Calculated properties

- Tl₂(IO₃)₃ [P1̄]: DFT (r2SCAN) magnetic moment 0.00 Bohr magnetons per atom
- TlV₃O₈ [P2₁/m]: DFT (r2SCAN) magnetic moment 0.00 Bohr magnetons per atom
- TbO(OH) [P21/m]: rev-vdW-DF2 (remark: 4f moments left out) magnetic moment 0.00 Bohr magnetons per atom
- perovskite erbium orthoferrite: DFT (r2SCAN) (remark: 4f moments left out) magnetic moment 0.00 Bohr magnetons per atom
- Sr₃₂ZrV₇N₃₂ [P1]: DFT (r2SCAN) (remark: the magnetic order is undecided) magnetic moment 0.01 Bohr magnetons per atom
- LaMgPdSi₂ [I4̄m2]: DFT (r2SCAN) magnetic moment 0.00 Bohr magnetons per atom
- HfTi₇V₁₆O₅₆ [R3̄]: DFT (r2SCAN) magnetic moment 0.00 Bohr magnetons per atom
- Ca₂Co₁₂P₇ [P6̄]: DFT (r2SCAN) magnetic moment 0.36 Bohr magnetons per atom
- pyrite-type zinc diselenide [Pa3̄]: hybrid DFT (HSE06) magnetic moment 0.00 Bohr magnetons per atom
- La7GaNb24O72 [Cm]: DFT (r2SCAN) magnetic moment 0.00 Bohr magnetons per atom
- Y₂InGe₂ [Cmmm]: DFT (r2SCAN) magnetic moment 0.00 Bohr magnetons per atom
- LaPS [Pnma]: r²SCAN+rVV10 magnetic moment 0.00 Bohr magnetons per atom
- selenium tetrafluoride [P2₁2₁2₁]: r²SCAN+rVV10 magnetic moment 0.00 Bohr magnetons per atom
- Sr2GaGeP [Cmc21]: hybrid DFT (HSE06) magnetic moment 0.00 Bohr magnetons per atom
- Zn4Fe4Rh3VO16 [C2/m]: r²SCAN+U magnetic moment 0.07 Bohr magnetons per atom
- Mg₈Hg₃ZrS₁₂ [P1]: DFT (r2SCAN) magnetic moment 0.00 Bohr magnetons per atom
- Li₅RhZn₂ [R3̄m]: DFT (r2SCAN) magnetic moment 0.00 Bohr magnetons per atom
- CuRhSnS4 [Imma]: hybrid DFT (HSE06) magnetic moment 0.00 Bohr magnetons per atom
- CaIrZn₃ [Pnma]: DFT (r2SCAN) magnetic moment 0.00 Bohr magnetons per atom
- Pr3P2Se [P-3m1]: DFT (r2SCAN) (remark: 4f moments left out) magnetic moment 0.00 Bohr magnetons per atom
- Mn2FeB2 [Cmmm]: DFT (r2SCAN) magnetic moment 1.34 Bohr magnetons per atom
- Sc₃AgN [Pm3̄m]: DFT (r2SCAN) magnetic moment 0.23 Bohr magnetons per atom
- TmRuSi [Pnma]: DFT (r2SCAN) (remark: 4f moments left out) magnetic moment 0.00 Bohr magnetons per atom
- Fe₅Co₆Si [Immm]: DFT (r2SCAN) magnetic moment 2.11 Bohr magnetons per atom
- MgPdF6 [R-3]: PBE0 magnetic moment 0.00 Bohr magnetons per atom
- Ba₅Pt₃ [C2/m]: DFT (r2SCAN) magnetic moment 0.00 Bohr magnetons per atom
- TlBO₃ [R3̄c]: hybrid DFT (HSE06) magnetic moment 0.00 Bohr magnetons per atom
- Ag₁₆TiSi₇S₂₄ [P1]: r²SCANh magnetic moment 0.00 Bohr magnetons per atom
- CsHf₂Cl₉ [P2/c]: r²SCAN+rVV10 magnetic moment 0.00 Bohr magnetons per atom
- ZnMnSi₂O₆ [P2₁/c]: r²SCAN+U (remark: the magnetic order is undecided) magnetic moment 0.00 Bohr magnetons per atom
- Sc17Ru9Hg9 [P4mm]: MS2 magnetic moment 0.00 Bohr magnetons per atom
- double perovskite La₂NiOsO₆: DFT (r2SCAN) magnetic moment 0.00 Bohr magnetons per atom